First-principles data

With PBEsol, we obtain for BaMg6Al2 (P4/mmm, No. 123) a density of states within about 0.4 eV of the Fermi level of 0.447 states/eV per atom.
With PBEsol, we obtain for the Hf_Ti defect in Ti2InN (P6_3/mmc, No. 194) (site fraction 1/16) a density of states within about 0.4 eV of the Fermi level of 0.516 states/eV per atom.
With MS-B86bl, we obtain for HfRhPtZn (I-4m2) a density of states within about 0.4 eV of the Fermi level of 0.284 states/eV per atom.
Calculations on Ir27AuRh4 (Cmmm, No. 65) with vdW-DF yield a density of states within about 0.4 eV of the Fermi level of 1.016 states/eV per atom.
With r2SCAN+SOC, we obtain for a neutral Sn-on-Ge antisite (4-fold site) in La2Zn4SnGe3 (P-4m2) (30-atom cell) a density of states within about 0.4 eV of the Fermi level of 0.376 states/eV per atom.
With HSE06, we obtain for the Pt_Ag defect in Y2RuAgC (P4/mmm, No. 123) (site fraction 1/6) a density of states within about 0.4 eV of the Fermi level of 0.395 states/eV per atom.
With LDA, we obtain for Ta2NbWS8 (P-6m2, No. 187) a density of states within about 0.4 eV of the Fermi level of 0.506 states/eV per atom.
Calculations on the neutral v_Y defect (next to 7 Ag and 1 Ga) in Y4Ag3Ga (R-3m, No. 166) (supercell of 32 atoms) with LDA yield a density of states within about 0.4 eV of the Fermi level of 0.821 states/eV per atom.
With r²SCAN, we obtain for Pt7Cu4 (P-1, No. 2) a density of states within about 0.4 eV of the Fermi level of 0.851 states/eV per atom.
Calculations on InBi2Te4 (R-3m, No. 166) with rVV10 yield a density of states within about 0.4 eV of the Fermi level of 0.355 states/eV per atom.
Calculations on a neutral Zn-on-Ru antisite in RuZnSn4 (I4/mcm) (24-atom cell) with HSE06 yield a density of states within about 0.4 eV of the Fermi level of 0.355 states/eV per atom.
With r2SCAN+SOC, we obtain for the N_C defect (next to 3 Ta and 3 Ti) in TaTi2C3 (P-3m1, No. 164) (site fraction 1/12) a density of states within about 0.4 eV of the Fermi level of 0.254 states/eV per atom.
Calculations on the Ca_Rh defect in L12 TiRh3 (site fraction 1/24) with PBEsol yield a density of states within about 0.4 eV of the Fermi level of 0.873 states/eV per atom.
With r2SCAN+SOC, we obtain for La2Pt3InGe4 (P-4m2) a density of states within about 0.4 eV of the Fermi level of 0.317 states/eV per atom.
Calculations on Sc2Pd2Ge3 (Cmcm, No. 63) with PBEsol yield a density of states within about 0.4 eV of the Fermi level of 0.451 states/eV per atom, a shear modulus (Hill average) of 56.39 GPa, a Young's modulus (Hill average) of 146.9 GPa, a Poisson's ratio (Hill average) of 0.302, a longitudinal speed of sound in a polycrystal of 5.267 km/s and a transverse speed of sound in a polycrystal of 2.803 km/s.
With r2SCAN+D3(BJ)-ATM, we obtain for the Cl_S defect (site 3 of 6) in TiSn3S6Te2 (P3m1, No. 156) (site fraction 1/24) (remark: doubtful) a density of states within about 0.4 eV of the Fermi level of 0.328 states/eV per atom.
With HSE06, we obtain for the Ge_Ta defect in anti-CdI2-type tantalum hemicarbide (site fraction 1/18) a density of states within about 0.4 eV of the Fermi level of 0.205 states/eV per atom.
With PBEsol, we obtain for Cu substituting for Ni in Ni2HfGe2 (I4/mmm) (25% Cu) a density of states within about 0.4 eV of the Fermi level of 0.479 states/eV per atom.
With v2-sregTM, we obtain for the Ru_Al defect (site 1 of 3) in h-TiAl2 (doped with 12.5% ruthenium) a density of states within about 0.4 eV of the Fermi level of 0.700 states/eV per atom.
With HSE06, we obtain for the P_N defect in CaCo2Si2N (I4/mmm, No. 139) (site fraction 1/5) a density of states within about 0.4 eV of the Fermi level of 0.289 states/eV per atom.
Calculations on LaFeIn5 (P4/mmm) with HSE06 (remark: not the ground state) yield a density of states within about 0.4 eV of the Fermi level of 0.430 states/eV per atom, a spin polarisation near the Fermi level of -12.11 % and a largest spin moment on one atom of 2.748 μB.
With HSE06, we obtain for the W_Ta defect (site 3 of 3) in Ta5CN4 (P-6m2, No. 187) (doped with 5% tungsten) a density of states within about 0.4 eV of the Fermi level of 0.170 states/eV per atom.
With HSE06, we obtain for a neutral vanadium antisite on the W site in VWCr2 (P4/mmm, No. 123) (supercell of 32 atoms) a density of states within about 0.4 eV of the Fermi level of 0.518 states/eV per atom.
Calculations on Hf2S (dihafnium sulfide) (P6_3/mmc, No. 194) with r²SCAN yield a density of states within about 0.4 eV of the Fermi level of 0.432 states/eV per atom.
Calculations on the O_N defect in La9In3N2 (P-3m1, No. 164) (site fraction 1/4) with r²SCAN yield a density of states within about 0.4 eV of the Fermi level of 0.823 states/eV per atom.
Calculations on Ti8C5O3 (R-3m, No. 166) with r²SCAN yield a density of states within about 0.4 eV of the Fermi level of 0.349 states/eV per atom.
With HISS, we obtain for the Pd_Rh defect (site 1 of 2) in RhAl2 (P-62m, No. 189) (doped with 11.1% palladium) a density of states within about 0.4 eV of the Fermi level of 0.203 states/eV per atom.
With WC, we obtain for NbNiSi (Pnma, No. 62) a density of states within about 0.4 eV of the Fermi level of 0.621 states/eV per atom.
With rMS-RPBEl, we obtain for the Pb_Mg defect in Ba5Mg4Au4 (P-1, No. 2) (site fraction 1/8) a density of states within about 0.4 eV of the Fermi level of 0.665 states/eV per atom.
Calculations on Hf5ZrRu6 (Cmmm, No. 65) with optB88-vdW yield a density of states within about 0.4 eV of the Fermi level of 0.307 states/eV per atom.
With AM05, we obtain for the Zr_Hf defect in HfNi2Cu (I4/mmm, No. 139) (site fraction 1/8) a density of states within about 0.4 eV of the Fermi level of 0.415 states/eV per atom.
With rVV10, we obtain for the Se_Te defect (site 2 of 3) in HfPd2Te6 (P-3m1, No. 164) (site fraction 1/24) a density of states within about 0.4 eV of the Fermi level of 0.523 states/eV per atom.